First-principles data

At the r2SCAN level, GaLa3 (Pm-3m, #221) shows a 5d orbital population per La atom (occupied states) of 2.3, an EF-referenced center of mass of the occupied La 5d partial DOS of -1.10 eV, a 4f orbital population per La atom (occupied states) of 0.1, an EF-referenced center of mass of the occupied La 4f partial DOS of -0.80 eV, a 4s orbital population per Ga atom (occupied states) of 1.2 and an EF-referenced center of mass of the occupied Ga 4s partial DOS of -5.64 eV.
According to r2SCAN, Zn7NiSr2 (P-4m2, #115) has a 3d orbital population per Ni atom (occupied states) of 9.1, an EF-referenced center of mass of the occupied Ni 3d partial DOS of -1.34 eV, a 3d orbital population per Zn atom (occupied states) of 10 and an EF-referenced center of mass of the occupied Zn 3d partial DOS of -7.37 eV.
At the r2SCAN level, Sn5GaMn6Hf (P-6m2, #187) shows a 4p orbital population per Ga atom (occupied states) of 2.6, an EF-referenced center of mass of the occupied Ga 4p partial DOS of -3.12 eV, a 5s orbital population per Sn atom (occupied states) of 1.5, an EF-referenced center of mass of the occupied Sn 5s partial DOS of -7.65 eV, a 5p orbital population per Sn atom (occupied states) of 3.0 and an EF-referenced center of mass of the occupied Sn 5p partial DOS of -3.40 eV.
At the r2SCAN level, ZnNiCoGe (F-43m, #216) shows a 4s orbital population per Ge atom (occupied states) of 1.5, an EF-referenced center of mass of the occupied Ge 4s partial DOS of -10.18 eV, a 4p orbital population per Ge atom (occupied states) of 3.5 and an EF-referenced center of mass of the occupied Ge 4p partial DOS of -4.89 eV.
According to r2SCAN, Al9Ag2Y3 (Immm, #71) has a 4d orbital population per Y atom (occupied states) of 2.3, an EF-referenced center of mass of the occupied Y 4d partial DOS of -2.26 eV, a 4d orbital population per Ag atom (occupied states) of 9.7, an EF-referenced center of mass of the occupied Ag 4d partial DOS of -6.18 eV, a 3p orbital population per Al atom (occupied states) of 2.3 and an EF-referenced center of mass of the occupied Al 3p partial DOS of -3.41 eV.
At the r2SCAN level, LaRh2GeP (P4/nmm) shows a 5d orbital population per La atom (occupied states) of 2.2, an EF-referenced center of mass of the occupied La 5d partial DOS of -2.92 eV, a 4f orbital population per La atom (occupied states) of 0.2, an EF-referenced center of mass of the occupied La 4f partial DOS of -2.14 eV, a 4d orbital population per Rh atom (occupied states) of 8.3 and an EF-referenced center of mass of the occupied Rh 4d partial DOS of -3.04 eV.
At the r2SCAN level, ordered Zr0.5Ti0.5N (I41/amd, #141) shows a 4d orbital population per Zr atom (occupied states) of 2.4, an EF-referenced center of mass of the occupied Zr 4d partial DOS of -4.60 eV, a 3d orbital population per Ti atom (occupied states) of 2.5, an EF-referenced center of mass of the occupied Ti 3d partial DOS of -3.55 eV, a 2p orbital population per N atom (occupied states) of 4.2 and an EF-referenced center of mass of the occupied N 2p partial DOS of -5.31 eV.
At the r2SCAN level, SnRu2La4 (Cc, #9) shows a 5d orbital population per La atom (occupied states) of 2.1, an EF-referenced center of mass of the occupied La 5d partial DOS of -1.81 eV, a 4f orbital population per La atom (occupied states) of 0.2, an EF-referenced center of mass of the occupied La 4f partial DOS of -1.51 eV, a 4d orbital population per Ru atom (occupied states) of 7.4 and an EF-referenced center of mass of the occupied Ru 4d partial DOS of -1.91 eV.
At the r2SCAN+U level, OsCuNaO5 (C2/c, #15) shows a 3d orbital population per Cu atom (occupied states) of 9.4, an occupied Cu 3d band centre relative to the VBM of -2.19 eV, a 5d orbital population per Os atom (occupied states) of 4.8, an occupied Os 5d band centre relative to the VBM of -6.16 eV, a 2p orbital population per O atom (occupied states) of 4.8 and an occupied O 2p band centre relative to the VBM of -3.68 eV.
According to r2SCAN+U+rVV10, Co2HgCsBr8 (R-3, #148) has a 5p orbital population per Cs atom (occupied states) of 6.0, an EF-referenced center of mass of the occupied Cs 5p partial DOS of -6.65 eV, a 5d orbital population per Hg atom (occupied states) of 10, an EF-referenced center of mass of the occupied Hg 5d partial DOS of -5.77 eV, a 3d orbital population per Co atom (occupied states) of 7.2 and an EF-referenced center of mass of the occupied Co 3d partial DOS of -3.37 eV.
At the r2SCAN level, In2RhNi (P4/mmm, #123) shows a 3d orbital population per Ni atom (occupied states) of 9.0, an EF-referenced center of mass of the occupied Ni 3d partial DOS of -1.76 eV, a 4d orbital population per Rh atom (occupied states) of 8.5, an EF-referenced center of mass of the occupied Rh 4d partial DOS of -2.46 eV, a 5s orbital population per In atom (occupied states) of 1.0 and an EF-referenced center of mass of the occupied In 5s partial DOS of -6.85 eV.
At the r2SCAN level, Pd4CaSr2Sb3 (P-4m2, #115) shows a 4d orbital population per Pd atom (occupied states) of 9.5, an EF-referenced center of mass of the occupied Pd 4d partial DOS of -3.14 eV, a 5s orbital population per Sb atom (occupied states) of 1.7, an EF-referenced center of mass of the occupied Sb 5s partial DOS of -9.79 eV, a 5p orbital population per Sb atom (occupied states) of 4.0 and an EF-referenced center of mass of the occupied Sb 5p partial DOS of -3.07 eV.